Simulation summary

crystal & system & functional & remark & result \\
\hline
atomic hydrogen adsorbed on the Rh(211) surface at a cyclopentadienyl precoverage of 1.7 nm⁻² & 1.78 nm² surface supercell & rev-vdW-DF2 & the search may have missed a lower arrangement of the layer & nearest surface Rh distance from adsorbate H 1.76 Å \\
adsorbed H$_2$ on RhAl(110) (mixed Al/Rh termination, I precoverage 4.9 nm⁻²) & 1.01 nm² surface supercell & rev-vdW-DF2 & - & nearest surface Rh distance from adsorbate H 1.72 Å; intra-adsorbate H–H bond length 0.91 Å \\